{"formula": "Si0.5Ge0.5(100)-(2×1), with one H on each dimer atom", "case": "Mg atom (in C5H5Mg; bonded to 5 C, and to Si of the surface) of the adsorbed product of the step Si-H* + MgCp2 → Si-Mg(C5H5)* + CpH, coverage 0.82 per nm²", "xc": "r2SCAN+rVV10", "remark": "one random arrangement of the alloy; the product may have lower forms", "magnesium–carbon bond length [Å]": 2.30, "length of the Mg-Si bond to the substrate [Å]": 2.55, "height above the topmost non-hydrogen atom of the adsorbate-free surface [Å]": 2.4}